Calculations on rhombohedral Ag6AsF12 [R-3] with r²SCAN yield a ⟨ωph⟩ of 214 cm^-1, a Debye characteristic temperature from the first moment of the phonon spectrum of 411 K, a width of the largest phonon bandgap of 159 cm^-1, a zero-point energy of 39.9 meV atom⁻¹ and a specific isochoric heat capacity cv at T = 298 K of 0.440 J g⁻¹ K⁻¹.

With r²SCAN, we obtain for cubic Eu2FeH6 [Fm-3m] a mean phonon frequency ⟨ω⟩ for Eu atoms of 93 cm^-1, a mean phonon frequency ⟨ω⟩ for Fe atoms of 237 cm^-1 and a mean phonon frequency ⟨ω⟩ for H atoms of 1063 cm^-1.

Calculations on monoclinic FeNa3S3 [P2_1/c] with r²SCAN yield a mean phonon frequency ⟨ω⟩ for Na atoms of 148 cm^-1, a mean phonon frequency ⟨ω⟩ for Fe atoms of 213 cm^-1 and a mean phonon frequency ⟨ω⟩ for S atoms of 207 cm^-1.

Calculations on orthorhombic Ag6O4Sr [Pnna] with r²SCAN yield a mean phonon frequency ⟨ω⟩ for Ag atoms of 100 cm^-1, a mean phonon frequency ⟨ω⟩ for Sr atoms of 133 cm^-1 and a mean phonon frequency ⟨ω⟩ for O atoms of 370 cm^-1.

Calculations on trigonal Br3K2Rb [P-3m1] with r²SCAN+rVV10 yield a mean phonon frequency ⟨ω⟩ for Rb atoms of 76 cm^-1, a mean phonon frequency ⟨ω⟩ for K atoms of 112 cm^-1 and a mean phonon frequency ⟨ω⟩ for Br atoms of 76 cm^-1.

With r²SCAN, we obtain for orthorhombic CuS3SrY [Pnma] a mean phonon frequency ⟨ω⟩ for Sr atoms of 107 cm^-1, a mean phonon frequency ⟨ω⟩ for Y atoms of 151 cm^-1, a mean phonon frequency ⟨ω⟩ for Cu atoms of 120 cm^-1 and a mean phonon frequency ⟨ω⟩ for S atoms of 235 cm^-1.

With r²SCAN, we obtain for triclinic CuFNbO3 [P-1] a mean phonon frequency ⟨ω⟩ for Cu atoms of 206 cm^-1, a mean phonon frequency ⟨ω⟩ for Nb atoms of 269 cm^-1, a mean phonon frequency ⟨ω⟩ for O atoms of 451 cm^-1 and a mean phonon frequency ⟨ω⟩ for F atoms of 289 cm^-1.

With r²SCAN+rVV10, we obtain for orthorhombic Rb2Se2Te [Cmc2_1] a mean phonon frequency ⟨ω⟩ for Rb atoms of 74 cm^-1, a mean phonon frequency ⟨ω⟩ for Te atoms of 100 cm^-1 and a mean phonon frequency ⟨ω⟩ for Se atoms of 107 cm^-1.

With r²SCAN, we obtain for rhombohedral Ba3CaO6Rh [R-3c] a ⟨ωph⟩ of 265 cm^-1, a Debye characteristic temperature from the first moment of the phonon spectrum of 508 K, a width of the largest phonon bandgap of 16 cm^-1, a zero-point energy of 49.2 meV atom⁻¹ and a specific isochoric heat capacity cv at T = 298 K of 0.360 J g⁻¹ K⁻¹.

Calculations on trigonal MoSSe [P-3m1] with r²SCAN+rVV10 yield a mean phonon frequency ⟨ω⟩ for Mo atoms of 238 cm^-1, a mean phonon frequency ⟨ω⟩ for Se atoms of 193 cm^-1 and a mean phonon frequency ⟨ω⟩ for S atoms of 313 cm^-1.

Calculations on FeTa2O6 [P42/mnm] with r²SCAN+U yield a mean phonon frequency ⟨ω⟩ for Fe atoms of 192 cm^-1, a mean phonon frequency ⟨ω⟩ for Ta atoms of 167 cm^-1 and a mean phonon frequency ⟨ω⟩ for O atoms of 450 cm^-1.

With r²SCAN, we obtain for orthorhombic Pt2Ta [Cmcm] a mean phonon frequency ⟨ω⟩ for Ta atoms of 129 cm^-1 and a mean phonon frequency ⟨ω⟩ for Pt atoms of 109 cm^-1.